Ti4RuCu (space group P4/mmm) / HSE03 / density of states within about 0.2 eV of the Fermi level 0.525 states/eV per atom
GaInBi2 (space group R3m) / N12-SX / density of states within about 0.2 eV of the Fermi level 0.051 states/eV per atom
RhAl3 (space group Cmcm) / MS-B86bl / density of states within about 0.2 eV of the Fermi level 0.246 states/eV per atom
HfTi2Se6 (space group R-3) / optB88-vdW+SOC / density of states within about 0.2 eV of the Fermi level 0.269 states/eV per atom
Ga2AlPSb2 (space group P3m1), uniaxially strained by -0.75% along [1-100] / PBEsol / density of states within about 0.2 eV of the Fermi level 0.045 states/eV per atom / energy relative to the unstrained cell 0.371 meV/atom / uniaxial stress, positive in tension -0.624 GPa
η-AuSn4 (space group Ccce), uniaxially strained by +1.6% along [001] / HSE12s / density of states within about 0.2 eV of the Fermi level 0.401 states/eV per atom / energy relative to the unstrained cell 1.234 meV/atom / uniaxial stress, positive in tension 1.059 GPa
ZnCuAg4 (space group C2/m) / r2SCAN+SOC / density of states within about 0.2 eV of the Fermi level 0.258 states/eV per atom
Ni3InSi2 (space group P6/mmm) / PBEsol / density of states within about 0.2 eV of the Fermi level 0.301 states/eV per atom / shear modulus (Hill average) 81.79 GPa / Young's modulus (Hill average) 210.4 GPa / elastic constant C11 281.4 GPa / elastic constant C12 120.4 GPa / elastic constant C13 86.31 GPa